Calculations on the Cl interstitial in VN (space group P-6m2) (Cl takes a site of N and pushes that atom out, under 1 bar of Cl2, if no compound forms) with DFT-r2SCAN (remark: not checked against measurements; the lowest interstitial has a host atom off its site, which may take a high barrier to reach; in the undisturbed crystal it would dissolve less, bind to vacancies much more strongly and perhaps move faster; the small cell strains the interstitial, raising its energy) yield a log10 of the solubility in Cl atoms per host atom (100 °C) of -121.4, a log10 of the solubility in Cl atoms per host atom (400 °C) of -69.4 and a log10 of the solubility in Cl atoms per host atom (800 °C) of -45.3. With PBEsol on rescaled r2SCAN geometries, we obtain for Cl trapped at a vacancy in Ti (space group P63/mmc) (vacancies in equilibrium, under 1 bar each of HCl and H2, if no compound forms) (remark: not checked against measurements) a log10 of the solubility in Cl atoms per host atom (100 °C) of -22.5, a log10 of the solubility in Cl atoms per host atom (400 °C) of -14.4 and a log10 of the solubility in Cl atoms per host atom (800 °C) of -10.5. With DFT-r2SCAN, we obtain for the Cl interstitial in NbB2 (space group P6/mmm) (under 1 bar each of HCl and H2, if no compound forms) (remark: not checked against measurements; the real crystal is probably full of vacancies, unlike this ideal one; the small cell strains the interstitial, raising its energy) a log10 of the solubility in Cl atoms per host atom (100 °C) of -171.4, a log10 of the solubility in Cl atoms per host atom (400 °C) of -97.5 and a log10 of the solubility in Cl atoms per host atom (800 °C) of -63.1. With DFT-r2SCAN, we obtain for the Cl interstitial in AlTi2C (space group P63/mmc) (under 1 bar each of HCl and H2, if no compound forms) (remark: not checked against measurements) a log10 of the solubility in Cl atoms per host atom (100 °C) of -28.6, a log10 of the solubility in Cl atoms per host atom (400 °C) of -18.4 and a log10 of the solubility in Cl atoms per host atom (800 °C) of -13.5. With r2SCAN+rVV10 on rescaled r2SCAN geometries, we obtain for the Cl interstitial in Mo2C (space group Pbcn) (under 1 bar of Cl2, if no compound forms) (remark: not checked against measurements; the lowest interstitial has a host atom off its site, which may take a high barrier to reach; in the undisturbed crystal it would dissolve less, bind to vacancies more strongly and perhaps move faster) a log10 of the solubility in Cl atoms per host atom (100 °C) of -69.4, a log10 of the solubility in Cl atoms per host atom (400 °C) of -40.7 and a log10 of the solubility in Cl atoms per host atom (800 °C) of -27.4. With PBEsol on rescaled RPBE geometries, we obtain for interstitial Cl in Fe (space group Im-3m) (ferromagnetic, under 1 bar each of HCl and H2, if no compound forms) (remark: not checked against measurements; the small cell strains the interstitial, raising its energy) a log10 of the solubility in Cl atoms per host atom (100 °C) of -80.2, a log10 of the solubility in Cl atoms per host atom (400 °C) of -46.5 and a log10 of the solubility in Cl atoms per host atom (800 °C) of -30.8.